Computed values

According to MACE-MPA-0 (machine-learned potential), Ti2Co3Ir3 (space group R-3m, No. 166) has an elastic constant C44 of 100.2 GPa, a Poisson's ratio (Hill average) of 0.286, a longitudinal speed of sound in a polycrystal of 5.436 km/s, a transverse speed of sound in a polycrystal of 2.976 km/s and an elastic Debye temperature of 416.5 K.
According to PET-OMat-S (machine-learned potential), Zr5GaIn2 (space group I4/mcm) has an elastic constant C44 of 24.27 GPa, a highest zone-centre vibration of the computed cell of 215.6 cm⁻¹, a Poisson's ratio (Hill average) of 0.320, a longitudinal speed of sound in a polycrystal of 4.637 km/s, a transverse speed of sound in a polycrystal of 2.388 km/s and an elastic Debye temperature of 284.8 K.
At the MACE-MPA-0 (machine-learned potential) level, AuAsO4 (space group I-4) shows an elastic constant C44 of 22.25 GPa, a Poisson's ratio (Hill average) of 0.193, a longitudinal speed of sound in a polycrystal of 3.423 km/s, a transverse speed of sound in a polycrystal of 2.112 km/s and an elastic Debye temperature of 283.0 K.
At the DFT (PBEsol) level, HgPbO3 (space group R-3, No. 148) shows an elastic constant C44 of 7.89 GPa, a Poisson's ratio (Hill average) of 0.410, a longitudinal speed of sound in a polycrystal of 3.545 km/s, a transverse speed of sound in a polycrystal of 1.383 km/s and an elastic Debye temperature of 191.5 K.
According to PET-MAD-S 1.6 (machine-learned potential), Y3Au2Ga (space group P4/mmm, No. 123) has an elastic constant C44 of 32.12 GPa, a Poisson's ratio (Hill average) of 0.324, a longitudinal speed of sound in a polycrystal of 3.579 km/s, a transverse speed of sound in a polycrystal of 1.825 km/s and an elastic Debye temperature of 213.9 K.
According to MACE-MPA-0 (machine-learned potential), Sr2MgS2I2 (space group I4/mmm, No. 139) has an elastic constant C44 of 10.06 GPa, a highest zone-centre vibration of the computed cell of 357.9 cm⁻¹, a Poisson's ratio (Hill average) of 0.292, a longitudinal speed of sound in a polycrystal of 3.769 km/s, a transverse speed of sound in a polycrystal of 2.041 km/s and an elastic Debye temperature of 218.5 K.
According to PET-OMAD-S (machine-learned potential), LaScPt2Ge2 (space group P-3m1, No. 164) has an elastic constant C44 of 39.97 GPa, a Poisson's ratio (Hill average) of 0.318, a longitudinal speed of sound in a polycrystal of 4.208 km/s, a transverse speed of sound in a polycrystal of 2.173 km/s and an elastic Debye temperature of 269.7 K.
According to PET-OMat-S (machine-learned potential), Ag2Cu3 (space group R-3m, No. 166) has an elastic constant C44 of 26.92 GPa, a Poisson's ratio (Hill average) of 0.375, a longitudinal speed of sound in a polycrystal of 4.071 km/s, a transverse speed of sound in a polycrystal of 1.819 km/s and an elastic Debye temperature of 251.2 K.
At the MACE-MPA-0 (machine-learned potential) level, NaPdO6I (space group P312) shows an elastic constant C44 of 14.75 GPa and a Poisson's ratio (Hill average) of 0.245.
According to DFT (PBEsol), Sc8C4N (space group R-3m) has an elastic constant C44 of 55.13 GPa and a Poisson's ratio (Hill average) of 0.239.
At the MACE-MPA-0 (machine-learned potential) level, CsKPdH2 (space group I4mm) shows an elastic constant C44 of 1.70 GPa, a Poisson's ratio (Hill average) of 0.352, a longitudinal speed of sound in a polycrystal of 2.371 km/s, a transverse speed of sound in a polycrystal of 1.133 km/s and an elastic Debye temperature of 128.7 K.
According to PET-OMat-S (machine-learned potential), Ga2AlNP2 (space group I-4m2) has an elastic constant C44 of 70.87 GPa, a Poisson's ratio (Hill average) of 0.249, a Vickers hardness (empirical estimate) of 8.662 GPa, a longitudinal speed of sound in a polycrystal of 6.691 km/s, a transverse speed of sound in a polycrystal of 3.867 km/s and an elastic Debye temperature of 492.4 K.